Ta₃Se₅S, free-standing 2D crystal
functional: MACE-MPA-0 (machine-learned potential)
remark: doubtful: the cell and its end members may not have kept one structure
energy of mixing from TaS2 and TaSe2 as such sheets: -1.834 meV/atom

Ta₂SeS₃, free-standing 2D crystal
functional: DFT (PBE)
remark: doubtful: it includes the strain energy of another functional's geometry
energy of mixing from TaS2 and TaSe2 as such sheets: -3.363 meV/atom